{"formula": "MoWAu10", "sg": "C2/m", "xc": "HSE06", "remark": "doubtful: the cells may be in different spin or electronic states, so their differences needn't come from the stated change", "alloy formation enthalpy from the Cmmm parent compounds WAu₅ and MoAu₅ [meV per atom]": -26.89}